DFT results

- tetragonal Ba2FeGe2O7 (P-421m, No. 113): DFT (r2SCAN) maximum local spin moment 3.446 μB
- orthorhombic HfZr5In6 (Immm, No. 71), Zr-site Sc (site 3 of 3), 1 out of 15: PET-OMat-S (machine-learned potential) substitutional energy -0.13 eV
- rhombohedral Y8ZnP3Te4 (R-3m, No. 166), neutral vacant Y site (next to 3 P and 3 Te), 32-atom simulation cell: DFT (r2SCAN) average outward movement of the atoms coordinating the defect site 0.034 Å, displacement d_max of the most displaced host atom 0.123 Å
- rhombohedral CuPtF6(10-10) surface (R-3, No. 148), 5.8 Å thick layer: DFT-PBEsol surface energy 0.56 J/m²